Within r²SCAN, Sc4RhIr3 (I4/mmm) is found to have a real part ε_1 of the complex permittivity for 633 nm light of -9.0 and an imaginary relative permittivity (2nk) at 633 nm of 11. Within r²SCAN, MoSi2-type Hf2Cu is found to have a real part ε_1 of the complex permittivity for 633 nm light of 2.7 and an imaginary relative permittivity (2nk) at 633 nm of 18. Within r²SCAN, Ca3Zn8Sn3 (No. 71) is found to have a real part ε_1 of the complex permittivity for 633 nm light of -9.7 and an imaginary relative permittivity (2nk) at 633 nm of 22. ThCu3Al2 (No. 65) was studied in r²SCAN, where its real part ε_1 of the complex permittivity for 633 nm light equals -2.0 and its imaginary relative permittivity (2nk) at 633 nm equals 26. Within r2SCAN+rVV10, ZrNbSe4 (No. 12) is found to have a real part ε_1 of the complex permittivity for 633 nm light of 2.2 and an imaginary relative permittivity (2nk) at 633 nm of 8.3. Ni6GaAl5 (No. 65) was studied in r²SCAN, where its real part ε_1 of the complex permittivity for 633 nm light equals 1.3 and its imaginary relative permittivity (2nk) at 633 nm equals 6.2. Within r²SCAN, Sr2Pd2Cu (No. 15) is found to have a real part ε_1 of the complex permittivity for 633 nm light of -2.1 and an imaginary relative permittivity (2nk) at 633 nm of 12. Within r²SCAN, Nb10Ge6B (No. 162) is found to have a real part ε_1 of the complex permittivity for 633 nm light of -1.2 and an imaginary relative permittivity (2nk) at 633 nm of 24. Within r²SCAN, SrCa2Ga2 (P4/mbm) is found to have a real part ε_1 of the complex permittivity for 633 nm light of -12 and an imaginary relative permittivity (2nk) at 633 nm of 23. CaZn2Si2 (No. 129) was studied in r²SCAN, where its real part ε_1 of the complex permittivity for 633 nm light equals 16 and its imaginary relative permittivity (2nk) at 633 nm equals 16. Hf6SnC (No. 148) was studied in r²SCAN, where its real part ε_1 of the complex permittivity for 633 nm light equals 4.6 and its imaginary relative permittivity (2nk) at 633 nm equals 21. HfNbMnCo (No. 216) was studied in r²SCAN, where its real part ε_1 of the complex permittivity for 633 nm light equals 8.0 and its imaginary relative permittivity (2nk) at 633 nm equals 27. Within r2SCAN+rVV10, NbBi2 (No. 12) is found to have a real part ε_1 of the complex permittivity for 633 nm light of 16 and an imaginary relative permittivity (2nk) at 633 nm of 28. Within r²SCAN, Ba2Sr2Ga3 (No. 12) is found to have a real part ε_1 of the complex permittivity for 633 nm light of -5.3 and an imaginary relative permittivity (2nk) at 633 nm of 13. Ti4Nb3In (No. 123) was studied in r²SCAN, where its real part ε_1 of the complex permittivity for 633 nm light equals -6.2 and its imaginary relative permittivity (2nk) at 633 nm equals 21. HfIrAl (No. 189) was studied in r²SCAN, where its real part ε_1 of the complex permittivity for 633 nm light equals 12 and its imaginary relative permittivity (2nk) at 633 nm equals 18.